nickel monosilicide (NiSi) (Pnma), random distribution of W on the Ni sublattice, 6% of Ni sites, equivalent to 3.1 per 100 total lattice sites, no thermal vibrations, isotropic average
functional: LDA + Kubo-Greenwood on PBEsol geometries
residual (zero-temperature) resistivity: 76.6 μΩ cm
ρ<sub>res</sub>/c (c = defect concentration): 25 μΩ cm per % of sites

amorphous Ta45Al30N25, melt-quenched, atoms at rest
functional: LDA + Kubo-Greenwood on PBEsol geometries
remark: the same calculation in r2SCAN missed its lab check on glasses; a learned potential made the glass
residual electrical resistivity ρ<sub>res</sub>: 216 μΩ cm